First-principles data

## α-quartz SiO2 in P3221, P on Si's site next to a vacancy of Si, charge -3, atom: P with 4 O at 1.46 to 1.60 Å, part of the defect
r2SCAN ΔSCF results
remark: such values missed their lab check, which had only other elements
P 2p XPS shift due to final-state effects (referenced to phosphorus substituting for silicon in the +1 charge state): -0.02 eV